| Formula | Space group | Case | Theory | Result |
|---|---|---|---|---|
| monoclinic lanthanum tantalate | P21/c, #14 | cadmium replacing lanthanum (Cd_La), 1 in 4 | GW (G0W0@r²SCAN) | calculated largest eigenvalue gap in the neighborhood of the Fermi level 3.402 eV; calculated energy of the lowest unoccupied state relative to the highest occupied state 1.716 eV |
| Ta2Mo2C3 | P-1 | neutral Ta-on-Mo antisite, 28-atom cell | PBEsol+DMFT | largest local d moment surviving at long times in the paramagnet 0.088 μ_B; largest equal-time local magnetic moment of any d shell 1.741 μ_B |